DFT results

compound  symmetry  case  method  remark  result
Ag2BrCl3  Pm  sheet, 3 layers  HSE06+D3(BJ)  doubtful  work function 7.24 eV
Nb2FeGa3  P63/mmc  Mn substituting for Fe, 1 in 6  GGA-PBEsol  doubtful  DOS near E_F (about ±0.4 eV) 0.633 states/eV per atom; electron spin polarization in an energy window around E_F -12.36 %; net spin magnetization integrated over the cell 5.452 Bohr magnetons; largest atomic spin magnetic moment 1.959 Bohr magnetons
monoclinic ZrY5Sb6  C2/m  point defect V(Y)[0] (site 2 of 3), 36-atom cell, μ_i = μ_i(pure element)  LDA  doubtful: it includes the strain energy of another functional's geometry  defect formation enthalpy ΔH_f 4.14 eV
tetragonal ZnPt5Ta4  P4/mmm  -  LDA+SOC  -  DOS near E_F (about ±0.4 eV) 0.523 states/eV per atom
Au2ZnGa2  P63/mmc  Cd substituting for Au, 1 in 12  HISS  -  DOS near E_F (about ±0.4 eV) 0.283 states/eV per atom
hexagonal BiSnTi4N2  P-6m2  point defect As(Bi), site fraction 1/4  MACE-MPA-0 (machine-learned potential)  -  ΔE_sub -1.27 eV
monoclinic CuScSrTe3  P2_1/m  (010) slab, 8.4 Å thick layer  r²SCAN  -  electron affinity 3.42 eV
Hf2Ti2GeSi7  C2  As substituting for Ge, 1 in 4  vdW-DF3-opt2  -  DOS near E_F (about ±0.4 eV) 0.327 states/eV per atom